Computed values

formula & symmetry & functional & result \\
\hline
CaZn₂Ti₈O₁₉ & No. 1 & r2SCAN & closest Ti–O contact distance 1.83 Å; closest Zn–O contact distance 1.96 Å; closest Ca–O contact distance 2.30 Å \\
CsK₂PuCl₆ & No. 146 & r2SCAN+U & closest Pu–Cl contact distance 2.75 Å; closest K–Cl contact distance 3.06 Å; closest Cs–Cl contact distance 3.37 Å \\
TbErAc2O6 & P21/c & r2SCAN & CBM effective mass 0.37 m_0 \\
KSi₂O₄(OH) & No. 12 & r2SCAN & E(VB) − E(VB−1) 0.00 eV \\
HfCuGeAs & No. 129 & r2SCAN & ω_p 3.38 eV; rms band velocity at the Fermi level 7.71 ×10⁵ m/s; ρλ 35.1 ×10⁻¹⁶ Ω m²; lowest plasma frequency ω_p 1.68 eV; maximum plasma frequency 3.97 eV; resistivity scaling figure of merit ρλ for the best axis 26.6 ×10⁻¹⁶ Ω m² \\
Ti₄CrSi₃ & No. 140 & r2SCAN & minimum Cr–Cr interatomic distance 2.44 Å; minimum Si–Si interatomic distance 2.44 Å; closest Cr–Si contact distance 2.47 Å; closest Ti–Si contact distance 2.59 Å \\
Sr3Zn2Ga4 & C2/m & r2SCAN & interband ε_2 at 0.5 eV 54; interband ε_2 at 0.75 eV 35; interband ε_2 at 1 eV 23; interband ε_2 at 1.25 eV 21; interband ε_2 at 1.5 eV 22; interband ε_2 at 2 eV 8.4 \\
SrMg9Au2 & I41/amd & r2SCAN & absorption cross section per unit volume of a small sphere in water from 400 to 700 nm 15 μm²/μm³; absorption cross section per unit volume of a small sphere in water from 700 to 1350 nm 2.9 μm²/μm³ \\
AgIrF6 & I-4m2 & r2SCAN & closest Ir–F contact distance 1.84 Å; closest Ag–F contact distance 2.70 Å \\
Sr3GaRhO6 & R-3c & r2SCAN+SOC & VB spin splitting 0.00 meV; coefficient α of the SOC-induced valence-band spin splitting 0.00 eV Å; conduction-electron spin splitting 0.00 meV; conduction-band spin-splitting constant α 0.00 eV Å \\
PdCrTiO6 & P42nm & r2SCAN & CBM effective mass 3.30 m_0 \\
HgAsS₂Br & No. 11 & r2SCAN+rVV10 & S 3p-band center vs. VBM (occupied states) -2.59 eV; Br 4p electron count per atom (filled states) 5.5; Br 4p-band center vs. VBM (occupied states) -2.44 eV \\